We ran GGA-PBEsol on the band of the antisymmetric Hf-Cl stretch of Cl bonded to Hf (one mode per cell) at the reacting site after the step O-H* + HfCl4 → O-HfCl3* + HCl on amorphous SiO2 with 4.1 OH per nm² (1.5 nm² cell) (remark: not checked against measurements; one small patch, and a learned potential made the glass; the product may have lower forms; less sure, as it couples to atoms that were held; rough, from few k-points) and found that its absolute IR intensity A per cell (E ∥ surface, both directions summed) is 41 km/mol.